Calculated properties

At the r2SCAN+SOC level, Ga4Li4S4TeSe3 (space group P1, no. 1) (remark: doubtful: it includes the strain energy of another functional's geometry) shows a mixing enthalpy with respect to Cc LiGaSTe and Cc LiGaSSe of 5.192 meV per atom.